First-principles data

α-gallium nitride, Au-on-Ga substitution (Au_Ga), charge 0, spin 1, about Cs symmetry, nucleus: Ga with 4 N at 1.93 to 1.95 Å, 3.34 Å from the atom with the most spin by PBEsol on HSE06 geometries (remark: the ground state is unsure; the isotropic part lacks core polarization) → gallium-69 contact hyperfine constant -15.3 MHz, ⁶⁹Ga anisotropic hyperfine parameter b (A∥ = a + 2b) 1.17 MHz
ZB gallium arsenide, H interstitial next to a S-on-As substitution (Hᵢ–S_As), charge +1, spin 1/2, about C3v symmetry, nucleus: Ga with 4 As at 2.44 to 2.45 Å, 5.86 Å from the atom with the most spin, mean of 3 alike by HSE06 hybrid DFT (remark: this charge is never the stable one; the isotropic part lacks core polarization) → gallium-69 contact hyperfine constant 18.6 MHz, ⁶⁹Ga anisotropic hyperfine parameter b (A∥ = a + 2b) 1.30 MHz
beta-gallium(III) oxide, S-on-O substitution next to a N-on-O substitution (S_O–N_O), charge 0, spin 1/2, on the O site with 3 Ga at a mean 1.91 Å and the O site with 3 Ga at a mean 1.87 Å, about C1 symmetry, nucleus: Ga with 2 O at 1.82 to 1.84 Å, 1 N at 1.86 Å and 1 S at 2.19 Å, 1.86 Å from the atom with the most spin by PBEsol on HSE06 geometries (remark: this charge is never the stable one; the isotropic part lacks core polarization) → gallium-69 contact hyperfine constant -116 MHz, ⁶⁹Ga anisotropic hyperfine parameter b (A∥ = a + 2b) 2.41 MHz
zinc-blende gallium phosphide, Hf-on-Ga substitution (Hf_Ga), charge -1, spin 1, about C3v symmetry, nucleus: Ga with 4 P at 2.35 to 2.36 Å, 7.73 Å from the atom with the most spin, mean of 6 alike by DD-PBE0 on HSE06 geometries (remark: rough, as it's sensitive to the k-mesh; the isotropic part lacks core polarization) → gallium-69 contact hyperfine constant 10.9 MHz, ⁶⁹Ga anisotropic hyperfine parameter b (A∥ = a + 2b) 0.38 MHz
monoclinic ZrO2 (P21/c), Ga on Zr's site, charge 0, spin 1/2, about C1 symmetry, nucleus: Ga with 6 O at 1.91 to 2.16 Å, part of the defect, 2.16 Å from the atom with the most spin by r2SCAN on HSE06 geometries (remark: a lower, rearranged state exists; the isotropic part lacks core polarization; in a test radical the isotropic part was over 25% off the all-electron value) → gallium-69 contact hyperfine constant -42.6 MHz, ⁶⁹Ga anisotropic hyperfine parameter b (A∥ = a + 2b) -0.95 MHz
4H-silicon carbide (#186), O interstitial next to a Ga-on-Si substitution (Oᵢ–Ga_Si), 4H polytype, charge 0, spin 1/2, on the quasi-cubic site of Si, about Cs symmetry, nucleus: Ga with 3 C at 1.94 to 1.96 Å and 1 O at 2.01 Å, part of the defect, 2.45 Å from the atom with the most spin by PBEsol on HSE06 geometries (remark: rough, as it's sensitive to the k-mesh; the isotropic part lacks core polarization) → gallium-69 contact hyperfine constant -9.01 MHz, ⁶⁹Ga anisotropic hyperfine parameter b (A∥ = a + 2b) 4.64 MHz